Simulation summary

ωB97X-D3(BJ) run on product complex of the gas-phase abstraction Si(CH3)3(N(CH3)2) + F → Si(CH3)3(N(CH2)(CH3)) + HF, doublet spin state finished: interatomic distance R(C-H) for the bond cleaved during the reaction = 1.81 Å, MBO of the C–H bond that breaks in the reaction = 0.22, d(F–H) for the bond formed by the reaction = 0.97 Å, Mayer bond order of the F–H bond formed in the reaction = 0.84
ωB97X-D3(BJ) run on the gas-phase abstraction Sc(N(CH3)2)3 + Cl → Sc(CH3NCH2)(N(CH3)2)2 + HCl finished: R_C–H (reacting bond in reactant 1) = 1.11 Å, Mayer bond order of the reacting C-H bond in the first reactant = 0.95, first reactant's Hirshfeld charge on scandium = 0.68 e, Hirshfeld charge q(C) at the first reactant's reaction site = -0.07 e
ωB97X-D3(BJ) run on gas-phase abstraction Mo((CH3)3CN)2Cl2 + CH3 → Mo(CH3C(CH2)(CH3)N)((CH3)3CN)Cl2 + CH4 finished: R_C–H (reacting bond in reactant 1) = 1.10 Å, Mayer bond order of the reacting C-H bond in the first reactant = 0.97, first reactant's Hirshfeld charge on molybdenum = 0.70 e, Hirshfeld charge q(C) at the first reactant's reaction site = -0.11 e
ωB97X-D3(BJ) run on the transition state of the gas-phase abstraction Pt(CH3)2(cod) + NH2 → Pt(CH2)(CH3)(cod) + NH3, doublet path; cod: 1,5-cyclooctadiene finished: length of the breaking C–H bond = 1.27 Å, Mayer bond order of the scissile carbon–hydrogen bond = 0.63, d(N–H) of the forming bond = 1.35 Å, Mayer bond order between the bond-forming N and H atoms = 0.44